According to HSE06 hybrid DFT, Tl2Cu2GeTe4 (space group Ibam) has a calculated energy gap of 0.00 eV.